Crystal; Symmetry; Theory; Remark; ΔE_f [eV per atom]; measured
Sr2CoAuIn4; Amm2; PBEsol; -; -0.37; -
Ag9 Cr2 Ti1; P4/mmm; HSE06; -; 0.10; -
Nb1 Si4 Ti2 V1; Pmmm; TPSS; doubtful: it includes the strain energy of another functional's geometry; -0.49; -
Cu1 In1 S3 Sr1; Cmcm; PBEsol; -; -1.01; -
Ta2NbSiC4; P3m1; PBEsol; -; 0.06; -
BaPb2P2O8; R3m; HSE06; -; -2.35; -
Au1 C3 Cl1 F5 N1; P2_1/m; r2SCAN+D4; doubtful: it includes the strain energy of another functional's geometry; -0.99; -
cubic Heusler Mn3Ge; Fm-3m; LDA; -; -0.09; -
Al1 Ga1 N2 Ti4; P-6m2; OFR2; -; -1.33; -
Ca1 O4 Te1; I4_1/a; r²SCAN; -; -1.96; -
Al4 Co5 Sn1; P4/mmm; PET-OMat-S (machine-learned potential); -; -0.43; -
Pd1 Te1; F-43m; HSE06; -; -0.22; Pd1 Te1 (P63/mmc): formation enthalpy = -9 kcal/mol (298 K)
C1 In1 Nb1 Sc1; P-3m1; OFR2; -; -0.61; -
Al1 Ni3 Pd2; C2/m; PET-OMat-S (machine-learned potential); -; -0.23; -
Pb3Mg2S5; C2/m; N12; doubtful: it includes the strain energy of another functional's geometry; -0.69; -
Al5 Rh2 Ti1; Cm; r²SCAN; -; -0.57; -
Ge1 P2 Zr6; P-62m; PBEsol; -; -1.00; -
Cu2 P4 Si1 Sn1; Aem2; PBEsol; -; -0.06; -
Be1 Cd1 O4 Sn1; P-42_1m; r²SCAN; -; -1.74; -
Co1 Hf8; I4/mmm; RPA@r2SCAN; -; 0.13; -
C1 Ga1 Hf3; Pm-3m; PBEsol; -; -0.54; -
NaScTe2; R-3m; RPA@r2SCAN; -; -1.42; -
AlB2N3; Cmc21; LDA; doubtful: it includes the strain energy of another functional's geometry; -1.44; -
C1 N1 Nb1 V1; C2/m; MACE-MPA-0 (machine-learned potential); -; -0.74; -